DFT results

We ran r2SCAN+rVV10 on HfI4 adsorbed on a full inhibitor layer of acetic acid (bound by AcOH → C2H3O2* + ½ H2; 7.4 per nm²), less one molecule per cell, on clean (110) surface of tungsten (supercell area of 1.48 nm²) and found that its minimum I(molecule)–H(inhibitor) distance is 3.29 angstrom, its vertical position of the precursor's Hf atom relative to the topmost non-hydrogen atom of the unperturbed layer, positive above is 4.2 angstrom and its Bader net charge of the adsorbate is -0.19 e.
When HfI4 adsorbed on a full inhibitor layer of acetylacetone (enol) (bound by Hacac → C5H7O2* + ½ H2; 2.7 per nm²) on clean (111) surface of copper (supercell area of 1.48 nm²) is calculated with r2SCAN+rVV10 (remark: it binds more strongly between the inhibitors), the minimum I(molecule)–H(inhibitor) distance is 3.18 angstrom, the vertical position of the precursor's Hf atom relative to the topmost non-hydrogen atom of the unperturbed layer, positive above is 3.7 angstrom and the Bader net charge of the adsorbate is -0.02 e.